## gaseous MnCp(CO)2(NCMe), name: (acetonitrile)dicarbonyl(cyclopentadienyl)manganese
ωB97M-V//ωB97X-D3(BJ) results
remark: not checked against measurements; the double hybrid and the other functionals disagree; the ion may have a lower form
EA (adiabatic, anion made up of loosely associated fragments): 0.67 eV

## gaseous PCl(hmds), name: (bis(trimethylsilyl)amido)chlorophosphorus
ωB97M-V//ωB97X-D3(BJ) results
remark: not checked against measurements
adiabatic electron affinity (AEA): 1.42 eV

## gaseous Cu(NH3), name: amminecopper
PBE0-D3(BJ)//ωB97X-D3(BJ) results
remark: not checked against measurements
EA (adiabatic, anion made up of loosely associated fragments): 0.83 eV
VDE of the anionic complex of weakly interacting fragments: 1.32 eV

## gaseous IrCp(CO)(NCMe), name: (acetonitrile)(carbonyl)(cyclopentadienyl)iridium
PBE0-D3(BJ)//ωB97X-D3(BJ) results
remark: not checked against measurements; the ion may have a lower form
adiabatic electron affinity (AEA): 0.55 eV

## gaseous BH(AsH3), name: (arsine)hydridoboron
PBE0-D3(BJ)//ωB97X-D3(BJ) results
remark: not checked against measurements; a ground state's spin is unsure; a species has a lower, rearranged form; the neutral has a lower form; this method's vertical and adiabatic electronic energies are in an impossible order, so at least one is poor
adiabatic electron affinity (AEA) for forming the rearranged anion: 3.66 eV

## gaseous W(vtms)(CO)3, name: tricarbonyl(vinyltrimethylsilane)tungsten
ωB97M-V//ωB97X-D3(BJ) results
remark: not checked against measurements
adiabatic electron affinity (AEA) for forming the rearranged anion: 1.42 eV

## gaseous Zr(SiMe3)(OMe)3, name: trimethoxo(trimethylsilyl)zirconium
PBE0-D3(BJ)//ωB97X-D3(BJ) results
remark: not checked against measurements; the ion is at best metastable; a dipole-bound anion wouldn't show in this basis
adiabatic electron affinity (AEA): -0.04 eV

## gaseous Sn(OEt)3, name: triethoxotin
ωB97M-V//ωB97X-D3(BJ) results
remark: not checked against measurements
adiabatic electron affinity (AEA): 3.18 eV

## gaseous Sc(OAc)3, name: tris(acetato)scandium
r2SCAN-D4//ωB97X-D3(BJ) results
remark: not checked against measurements; the ion is at best metastable
adiabatic electron affinity (AEA): -0.04 eV
anion VDE: 1.58 eV

## gaseous CuClBr, name: bromochlorocopper
B2GP-PLYP-D3(BJ)//ωB97X-D3(BJ) results
remark: this method's mean absolute error is over its lab check's limit; the double hybrid and the other functionals disagree
adiabatic electron affinity (AEA): 4.94 eV

## gaseous MgCp(OtBu), name: (tert-butoxo)(cyclopentadienyl)magnesium
r2SCAN-D4//ωB97X-D3(BJ) results
remark: not checked against measurements; the ion is at best metastable
adiabatic electron affinity (AEA): 0.17 eV
anion VDE: 0.93 eV

## gaseous TiF4(CO), name: carbonyltetrafluorotitanium
r2SCAN-D4//ωB97X-D3(BJ) results
remark: not checked against measurements
EA (adiabatic, anion made up of loosely associated fragments): 1.15 eV
VDE of the anionic complex of weakly interacting fragments: 2.16 eV

## gaseous GaMe2(NC4H8), name: dimethyl(pyrrolidino)gallium
CCSD(T)//ωB97X-D3(BJ) results
remark: not checked against measurements; the ion is at best metastable
adiabatic electron affinity (AEA): -0.13 eV
anion VDE: 0.68 eV

## gaseous NbPhCl3, name: trichloro(phenyl)niobium
ωB97M-V//ωB97X-D3(BJ) results
remark: not checked against measurements
adiabatic electron affinity (AEA): 2.37 eV

## gaseous P(NH2)(OtBu)2, name: aminobis(tert-butoxy)phosphine
r2SCAN-D4//ωB97X-D3(BJ) results
remark: not checked against measurements; the ion is at best metastable
EA (adiabatic, anion made up of loosely associated fragments): 0.07 eV
VDE of the anionic complex of weakly interacting fragments: 2.32 eV